formula, case, functional, remark, wall energy (negative if stripes are preferred) [meV/Å], peak polar displacement between the walls as a share of the uniform layer's
"uncharged 180° domain wall in an NbOI2-type monolayer of NbOClI (Cl above, I below)", "started within a pair of chains, two walls per 2 cells", DFT-PBEsol, "not checked against measurements; the wall may be at a saddle, and functionals differ widely", 0.06, 0.97